Calculated properties

magnesium nickel silicide Mg₃NiSi₃ (C2/m); r2SCAN; CIE L*: 73; a*: -1; colour coordinate b*: -8; C*: 8
MgCoSi3 (Cmmm); r2SCAN; CIE L*: 72; a*: 3; colour coordinate b*: 2; C*: 4